Calculated properties

With rev-vdW-DF2, we obtain for the band of the Zn-C stretch of CH2 bonded to C and Zn (one mode per cell) at the reacting site after the step O-SiMe3* + ZnEt2 → O-ZnEt* + SiMe3Et (earlier: SiMe3(NMe2) binds at O-H and loses NMe2 as HNMe2) on α-cristobalite SiO2(101) with 4.9 single silanols per nm² (1.6 nm² cell) (remark: such values missed their lab check in r2SCAN+rVV10; the product may have lower forms; less sure, as it couples to atoms that were held) a ν̃_harm of 503 cm⁻¹.
Calculations on the band of the antisymmetric N-H stretch of weakly hydrogen-bonded NH2 bonded to Si (one mode per cell) at the reacting site after the step N-H* + HfCl4 → N-HfCl3* + HCl on β-Si3N4(10-10) with 4.5 NH2 and 4.5 NH per nm² (1.3 nm² cell) with PBEsol (remark: such values missed their lab check in r2SCAN+rVV10; the product may have lower forms) yield a ν̃_harm of 3397 cm⁻¹.
With RPBE at r²SCAN's lattice, we obtain for Si on Hf's site next to interstitial O in HfO2 (Pca21) (charge -2, at a 3-fold site of O, C1 symmetry, local vibrational mode: the highest of 3 found about its light atoms, mainly a stretch of Si-O) (remark: its lab check passed, but had no case like this) a ν_harm of 834 cm⁻¹.